Simulation summary

tetragonal Fe2B(101) surface in I4/mcm, 4.8 Å thin film
functional: PBE
remark: doubtful: it includes the strain energy of another functional's geometry
surface energy: 2.63 J/m2

LaYO3 in P3m1, (11-20) surface, 5.7 Å film
functional: PBEsol
surface energy: 1.27 J/m2

orthorhombic VTiSi2(100) surface in Immm, 3.4 Å thin film
functional: r2SCAN
remark: doubtful: it includes the strain energy of another functional's geometry
surface energy: 1.92 J/m2

trigonal AlGaInP3(11-20) surface in P3m1, 4.0 Å thin film
functional: PBE
surface energy: 0.54 J/m2

orthorhombic Cu3Ni2Co(110) surface in Pmmm, 6.2 Å thin film
functional: PBE
surface energy: 1.68 J/m2

orthorhombic AlGa2As3(010) surface in Imm2, 6.1 Å thin film
functional: MACE-MPA-0 (machine-learned potential)
surface energy: 0.55 J/m2

orthorhombic SiO2(100) surface in Pna2_1, 10.2 Å thin film
functional: PBEsol
surface energy: 2.04 J/m2
experiment: SiO2 (amorphous): mean surface energy 0.259 J/m² (296 K, surface in air, HF solution calorimetry)

hexagonal ordered Mg0.75Cd0.25(10-11) surface in P6_3/mmc, 7.4 Å thin film
functional: CHGNet 0.3.0 (machine-learned potential)
surface energy: 0.37 J/m2

monoclinic CrMoSi2(001) surface in P2_1, 9.4 Å thin film
functional: SevenNet-0 (machine-learned potential)
surface energy: 1.69 J/m2

orthorhombic ordered W0.5Mo0.5(010) surface in Pmm2, 6.7 Å thin film
functional: PBEsol
surface energy: 3.42 J/m2

δ′-NbN in P63/mmc, (10-10) surface, 7.7 Å film
functional: PBEsol
surface energy: 2.52 J/m2

wurtzite InP in P63mc, (11-20) surface, 6.2 Å film
functional: CHGNet 0.3.0+D3(BJ) (machine-learned potential)
surface energy: 0.41 J/m2
experiment: InP (F-43m): surface energy 0.86 J/m² (single crystal, (110) face, indentation bend fracture)

WSn2 in P6222, (0001) surface, 12.5 Å film
functional: PBEsol
remark: doubtful: it includes the strain energy of another functional's geometry
surface energy: 1.11 J/m2

rhombohedral ZnScInO4(11-20) surface in R3m, 6.8 Å thin film
functional: r2SCAN
remark: doubtful: it includes the strain energy of another functional's geometry
surface energy: 1.21 J/m2

trigonal In3Ni2(10-10) surface in P-3m1, 7.7 Å thin film
functional: MACE-MPA-0 (machine-learned potential)
surface energy: 1.06 J/m2

anti-CdI2-type Ti2O in P-3m1, (10-10) surface, 15.3 Å film
functional: PBE
remark: doubtful: it includes the strain energy of another functional's geometry
surface energy: 2.64 J/m2

orthorhombic CoFe2(010) surface in Fmmm, 6.0 Å thin film
functional: EAM (force field)
surface energy: 1.67 J/m2

cubic Pd(111) surface in Fm-3m, 8.9 Å thin film
functional: PBEsol
surface energy: 1.74 J/m2
experiment: Pd (fcc, Fm-3m): mean surface energy 2.1 J/m²

ZrNbCN in R3m, (11-20) surface, 8.0 Å film
functional: MACE-MPA-0 (machine-learned potential)
surface energy: 2.49 J/m2

YScInN3 in I4mm, (110) surface, 4.7 Å film
functional: PBEsol
remark: doubtful: it includes the strain energy of another functional's geometry
surface energy: 1.04 J/m2

orthorhombic ordered In0.5Ga0.5N(010) surface in Pmc2_1, 11.7 Å thin film
functional: PBE+D3
remark: doubtful: it includes the strain energy of another functional's geometry
surface energy: 1.69 J/m2

halite (NaCl), (001) facet, 11.2 Å thin film
functional: PBEsol
surface energy: 0.17 J/m2
experiment: surface energy 0.3 J/m² ((001) face, extrapolated to 0 K, cleavage or contact angle)

rock-salt PbTe(110) surface, 4.6 Å thin film
functional: r2SCAN
remark: doubtful: it includes the strain energy of another functional's geometry
surface energy: 0.23 J/m2

rhombohedral Cd2PCl(11-20) surface in R3m, 8.6 Å thin film
functional: revPBE+D3
surface energy: 0.35 J/m2

LaB6 in Pm-3m, (111) surface, 4.8 Å film
functional: PET-OMAD-S (machine-learned potential)
surface energy: 1.58 J/m2

orthorhombic Ga3PAs2(010) surface in Imm2, 6.0 Å thin film
functional: r2SCAN
remark: doubtful: it includes the strain energy of another functional's geometry
surface energy: 0.78 J/m2

pyrite-type PtSb2 in Pa-3, (001) surface, 6.5 Å film
functional: PET-MAD-S 1.6 (machine-learned potential)
surface energy: 0.90 J/m2

Cu in Fm-3m, (110) surface, 5.0 Å film
functional: WC
remark: doubtful: it includes the strain energy of another functional's geometry
surface energy: 1.91 J/m2
experiment: Cu (Fm-3m): mean surface energy 1.725 J/m² (crystal-vapour)

rock-salt RbF(001) surface in Fm-3m, 14.4 Å thin film
functional: PBEsol
surface energy: 0.24 J/m2

rhombohedral PtCoSi4(11-20) surface in R-3m, 5.9 Å thin film
functional: PBE
surface energy: 1.37 J/m2

tetragonal Li4NH(110) surface in I4_1/a, 3.4 Å thin film
functional: LAK
remark: doubtful: it includes the strain energy of another functional's geometry
surface energy: 0.75 J/m2

vacancy-ordered double perovskite WCs2Cl6(110) surface in Fm-3m, 10.7 Å thin film
functional: PET-OMat-S (machine-learned potential)
surface energy: 0.07 J/m2